Computed values

We ran PBE on GaAl2P2As (P1, triclinic) and found that its unit-cell edge length a is 3.938 Å, its lattice constant b is 6.472 Å and its c-axis lattice parameter is 10.42 Å.
We ran PBE on the (11-20) surface plane of InAlO3 (R3m, rhombohedral) (9.8 Å film) and found that its EA is 4.44 eV.
We ran PBEsol+D3(BJ) on an isolated sheet of InGa5Te6 (Cm, monoclinic) (2 layers) and found that its calculated VBM–CBM gap is 1.25 eV.
We ran PBE+D3(BJ) on the point defect V_Bi^0 (site 1 of 2) in Bi4S3Te3 (P-1, triclinic) (30-atom cell, from the pure elements) and found that its E_form is 2.39 eV.
We ran HSE06@PBE on Ba2ZrPbO6 (P4/mmm, tetragonal) and found that its calculated VBM–CBM gap is 3.41 eV.
When VSiGe (F222, orthorhombic) is calculated with PBE, the D(E) averaged from about 0.4 eV below to about 0.4 eV above EF is 0.547 states/eV per atom.
When a neutral Pb vacancy (next to 5 S and 1 Se) in Pb2Sn4S3Se3 (Pm) (24-atom cell) is calculated with r2SCANh, the calculated widest DOS gap near the Fermi level EF is 0.685 eV and the calculated energy gap between occupied and unoccupied states is 0.685 eV.
When a slab model of the (0001) surface of vanadium disilicide (about 8 Å thick) is calculated with PBEsol (remark: doubtful), the E_vac − EF is 4.22 eV.
When P substituting for S (next to 2 Cd, 1 Co and 1 Sb) in CoCdSb2S2 (Pm) (1 in 8) is calculated with LDA, the substitutional energy is 0.97 eV.
We ran PBE on the point defect Cu_i^0 in GeSi2O6 (C2, monoclinic) (36-atom cell, from the pure elements) (remark: doubtful: the cell isn't fully relaxed) and found that its E_form is 3.17 eV.
We ran r2SCAN on HfWO4 (Pc, monoclinic) and found that its unit-cell edge length a is 5.024 Å, its lattice constant b is 5.043 Å and its c-axis lattice parameter is 5.298 Å.
When Pt4GeSi (C2/m, monoclinic) is calculated with PBEsol (remark: doubtful: it includes the strain energy of another functional's geometry), the enthalpy of formation is -0.48 eV/atom.